First-principles data

Mg6Ni16Ge7 (Fm-3m) by r2SCAN => volume 12.9 Å3/atom
K3SmF6 (P21/c) by r2SCAN => average electron effective mass 0.59 m_0
SrLaY2S4 (P2/m) by r2SCAN => average atomic basin volume of strontium from Bader analysis 18.1 Å³, average atomic basin volume of lanthanum from Bader analysis 23.1 Å³, average atomic basin volume of yttrium from Bader analysis 15.5 Å³, average atomic basin volume of sulfur from Bader analysis 28.9 Å³
In5Ga4Bi2 (C2/m) by r2SCAN => band center ε_4p − EF of occupied Ga states -3.54 eV, 6s orbital population per Bi atom (occupied states) 1.8, band center ε_6s − EF of occupied Bi states -10.63 eV, 6p orbital population per Bi atom (occupied states) 3.1, band center ε_6p − EF of occupied Bi states -2.64 eV